Calculated properties

tetragonal WSr2O4 [I4/mmm] by MACE-MPA-0 (machine-learned potential) => G_VRH 53.20 GPa, Hill-averaged Young's modulus 139.1 GPa, C11 229.7 GPa, C12 76.37 GPa, C13 76.89 GPa, C33 171.4 GPa